Calculated properties

Si(111), with one H on each top Si atom, etch step (*Si)GeH2F + HCl(g) → *SiH + GeH2ClF(g) (HCl breaking the last Ge-Si back bond), 1.15 nm² cell by transition-state theory on rev-vdW-DF2//r2SCAN+rVV10 (remark: r2SCAN+rVV10 missed its lab check on barriers) → common logarithm of the rate in s⁻¹ per empty site for crossing the barrier from the gas at 1 Torr and 25 °C -16.5, common logarithm of the rate in s⁻¹ per empty site for crossing the barrier from the gas at 1 Torr and 250 °C -8.5, common logarithm of the rate in s⁻¹ per empty site for crossing the barrier from the gas at 1 Torr and 600 °C -4.1, log10 of the forward rate constant (s⁻¹) at 25 °C, starting from the adsorbed reactant -11.5, log10 of the forward rate constant (s⁻¹) at 250 °C, starting from the adsorbed reactant -1.6, log10 of the forward rate constant (s⁻¹) at 600 °C, starting from the adsorbed reactant 3.7
bare Si(001)-2×1 surface, reaction GeH4(g) → GeH3* + H* (dissociative adsorption; GeH3 goes to the Ge atom and H to the Si atom) at the two atoms of one dimer (bare Si and bare Ge), 2.36 nm² cell by transition-state theory on rev-vdW-DF2//r2SCAN+rVV10 (remark: r2SCAN+rVV10 missed its lab check on barriers) → lg(r/s⁻¹) per free surface site, gas → TS, 1 Torr, 400 °C 2.4, lg(r/s⁻¹) per free surface site, gas → TS, 1 Torr, 600 °C 2.6, lg(r/s⁻¹) per free surface site, gas → TS, 1 Torr, 800 °C 2.7, lg(r/s⁻¹) per free surface site, gas → TS, 1 Torr, 1000 °C 2.9, base-10 logarithm of the rate constant (s⁻¹) at 400 °C, with the adsorbed state as the initial state 9.1, base-10 logarithm of the rate constant (s⁻¹) at 600 °C, with the adsorbed state as the initial state 9.9
a-SiO2, surface OH number density = 4.1 per nm², etch step (*O)SiF3 + HF(g) → *OH + SiF4(g) (HF breaking the last Si-O back bond, with a neighbouring group of the surface as the proton's relay; once the site has reacted with 2 HF), at a site where one Si atom starts bonded to F at 1.56, F at 1.57, F at 1.57, O at 1.60 Å, 1.45 nm² cell by transition-state theory on HSE06-D3(BJ)//r2SCAN+rVV10 (remark: r2SCAN+rVV10 missed its lab check on barriers; a lower path may exist; one patch of a glass that a learned potential made; one site of one small amorphous model; the surface is metastable, as it has a lower form) → log10 of the pseudo-first-order rate constant in s⁻¹ per free site, from the gas at 1 Torr and 25 °C -3.0, log10 of the pseudo-first-order rate constant in s⁻¹ per free site, from the gas at 1 Torr and 250 °C -1.1, log10 of the pseudo-first-order rate constant in s⁻¹ per free site, from the gas at 1 Torr and 600 °C -0.1, base-10 logarithm of the forward rate constant in s⁻¹ at 25 °C, with the adsorbed state as the initial state -2.0, base-10 logarithm of the forward rate constant in s⁻¹ at 250 °C, with the adsorbed state as the initial state 3.7, base-10 logarithm of the forward rate constant in s⁻¹ at 600 °C, with the adsorbed state as the initial state 6.7